{"formula": "amorphous SiO₂ bearing 4.1 OH groups per square nanometer", "case": "surface O atom (bonded to H and Si, and to Si of the adsorbate; donating an H bond to O; 0.1 Å below the adsorbate-free surface's top heavy atom) beside intact adsorbed SiCl2, coverage 0.69 per nm²", "xc": "r²SCAN+rVV10", "remark": "one small patch, and a learned potential made the glass; the surface is metastable, as it has a lower form; at best metastable, as a reacted form is lower", "d(O–H) [angstrom]": 1.05, "d(O–Si) [angstrom]": 1.65, "bond length between surface O and adsorbate Si [angstrom]": 1.91, "H···O hydrogen-bond length (as donor) [angstrom]": 1.41}
{"formula": "amorphous Al₂O₃ bearing 7.2 OH groups per square nanometer", "case": "O atom (bonded to H and C, and to Al of the surface) of intact adsorbed BuOH, coverage 0.90 per nm²", "xc": "r²SCAN+rVV10", "remark": "one small patch, and a learned potential made the glass; the surface is metastable, as it has a lower form", "d(O–H) [angstrom]": 0.97, "d(O–C) [angstrom]": 1.46, "O–Al bond length to the surface [angstrom]": 1.99, "vertical offset Δz from the highest non-H atom of the pre-adsorption surface [angstrom]": 0.0}
{"formula": "hydroxylated monoclinic HfO2(-111), with 2.3 terminal OH, 2.3 bridging OH and 2.3 H2O per nm²", "case": "surface O atom (bonded to H and 3 Hf; donating an H bond to O; 1.5 Å below the adsorbate-free surface's top heavy atom) beside reacted HCOOH (split into CHO2 (on Hf) and H (on O)), coverage 0.76 per nm²", "xc": "r²SCAN+rVV10", "remark": "other products may be lower", "d(O–H) [angstrom]": 1.00, "shortest O–Hf bond length [angstrom]": 2.24, "max. O-Hf bond distance [angstrom]": 2.33, "H···O hydrogen-bond length (as donor) [angstrom]": 1.64}